compound & system & functional & remark & result \\
\hline
amorphous Si3N4 with 4.3 NH2 and 4.3 NH per nm² & etch step (*N)2(*NH)Si(NH2) + HCl(g) → (*N)2(*NH)SiCl + NH3(g) (HCl replacing NH2), at the Si that starts bonded to N at 1.71, N at 1.71, N at 1.81 and N at 1.85 Å, whose 1.71 Å bond breaks, 1.16 nm² cell & HSE06-D3(BJ)//r2SCAN+rVV10 & one patch of a glass that a learned potential made; one site of one small amorphous model; the saddle covers only a later part of the step; the surface is metastable, as it has a lower form & calculated band gap of the thin slab at the transition state, including surface states 4.22 eV \\
bare α-quartz SiO2(0001), closed by siloxane bridges & reaction H2O → OH* + H* (dissociative adsorption), 1.44 nm² cell & HSE06-D3(BJ)//r2SCAN+rVV10 & one edge is a state of the slab's back; the saddle covers only part of the step & calculated thin-slab band gap including surface states at the transition state 7.12 eV \\
silicon (100) surface in the 2×1 reconstruction with one hydrogen atom at each end of every dimer & etch step (*Si)2(*SiH)CF + HF(g) → (*Si)2CHF + *SiHF (HF breaking the C-Si dimer bond; C in place of the reacting Si atom), 1.18 nm² slab model & HSE06-D3(BJ)//r2SCAN+rVV10 & its k-points omit Γ, so the gap may be too wide & calculated initial thin-slab band gap including surface states 2.06 eV; vacuum-aligned HOMO level of the starting slab -5.70 eV; pre-reaction lowest unoccupied energy level of the slab with respect to vacuum -3.64 eV; calculated band gap of the thin slab at the transition state, including surface states 1.84 eV; calculated band gap of the thin slab with adsorbed products, including surface states 2.15 eV \\